Computed values

| crystal | symmetry | case | functional | remark | result |
|---|---|---|---|---|---|
| orthorhombic BaPtNiAl₅ intermetallic | Imm2 | (100)-oriented surface, thickness t = 6.2 Å | HSE06 hybrid DFT | doubtful: it includes the strain energy of another functional's geometry | surface energy γ 1.26 J/m^2 |
| rhombohedral Hf₂CS | R3m | - | r2SCAN+D3(BJ)-ATM | - | heat of formation -1.56 eV per atom |
| trigonal MgLaAu₂Zn₂ intermetallic | P-3m1 | (10-10)-oriented surface, thickness t = 15.5 Å | r2SCAN meta-GGA | - | E_vac − EF 4.15 eV |
| orthorhombic Sc₃NiZn₂ intermetallic | Cmmm | (100)-oriented surface, thickness t = 11.6 Å | PET-OMat-S (machine-learned potential) | - | surface energy γ 1.08 J/m^2 |
| NbFe3Ga2 | P-3m1 | - | MACE-MPA-0 (machine-learned potential) | - | cell volume per atom 13.1 Å3/atom |
| Rh | - | slab model of the (0001) surface, ca. 13 Å thick, outermost rhodium exchanged for ruthenium | r2SCAN meta-GGA | - | N(E) within ~0.2 eV of EF 1.349 states/eV per atom |
| tetragonal gallium aluminum nitride GaAl₃N₄ | P-4m2 | neutral V_{Al} center (site 1 of 2), supercell size: 32 atoms | TM | doubtful: the moment doesn't fit the electron count, so bands are partly filled on this k-mesh | net spin magnetization integrated over the cell 0.875 μ_B; highest spin magnetic moment among all atomic sites 0.144 μ_B |
| orthorhombic Hf₅ZrCoIn₂ intermetallic | Amm2 | - | DFT (PBEsol) | - | computed band gap 0.00 eV |
| rhombohedral FeIr₂Pd intermetallic | R-3m | (11-20)-oriented surface, thickness t = 6.7 Å | DFT (PBEsol) | - | average nearest-neighbor distance ⟨dNN⟩ 2.531 Å; height difference between the highest and lowest nuclei in the film 5.512 Å; shortest interatomic distance 2.465 Å |
| orthorhombic Sc₄Sb₃Se | Cmmm | Nb_{Sb} center (site 1 of 2), 1 in every 12 substituted | r2SCAN+SOC | doubtful: it includes the strain energy of another functional's geometry | substitutional energy 4.65 eV |
| orthorhombic Si₂Se | Cmcm | - | HSE06 hybrid DFT | - | computed band gap 0.55 eV |
| ScSeS | C2/m | - | r2SCAN meta-GGA | - | cell volume per atom 22.7 Å3/atom |